Simulation summary

| Compound | Space group | Method | Magnetisation [T] |
|---|---|---|---|
| NaCeCdCl₆ | P-31c | r2SCAN+U | 0.046 |